1. Rb2CrVF10 (Pmc21): PBE+U E_form -3.0 eV/atom
2. Al6Sn (C2/m, No. 12): PBEsol E_form 0.1 eV/atom